First-principles data

| Compound | Space group | Theory | Lowest optical phonon at the zone centre (negative if imaginary) [cm⁻¹] |
|---|---|---|---|
| Ga3B2As4Sb | R3m | MACE-MPA-0+D3(BJ) (machine-learned potential) | 32.07 |